compound; method; remark; adsorption energy relative to the free atom (negative = bound) [eV]
Cu monomer on Cu(100); GGA-PBEsol; the same calculation in r2SCAN+rVV10 missed its lab check on metal adatoms; -3.362
a single Cu adatom on Ta(110); r2SCAN+rVV10; this method missed its lab check on metal adatoms; -4.114
a single Ru adatom on two layers of pseudomorphic Pd on Mo(110); r2SCAN+rVV10; "this method missed its lab check on metal adatoms; the adatom is metastable, as it's lower once it enters or rearranges the surface; the adatom is partly embedded, or the surface buckles under it; probably depends on the cell's size; the added element's arrangement is assumed"; -4.520
a single Ru adatom on W(110) with Mg in a quarter of its top layer; r2SCAN+rVV10; "this method missed its lab check on metal adatoms; the added element's arrangement is assumed"; -6.774
a single Cu adatom on one layer of pseudomorphic Pd on Ru(0001); RPBE; "the same calculation in r2SCAN+rVV10 missed its lab check on metal adatoms; the added element's arrangement is assumed"; -2.248
single adsorbed Rh atom on Rh(111) surface-alloyed with Ti to 25% of the top layer; RPBE; "the same calculation in r2SCAN+rVV10 missed its lab check on metal adatoms; the added element's arrangement is assumed"; -4.312
a single Ru adatom on Co(0001) with Si in a quarter of its top layer; RPBE; "the same calculation in r2SCAN+rVV10 missed its lab check on metal adatoms; the added element's arrangement is assumed"; -4.173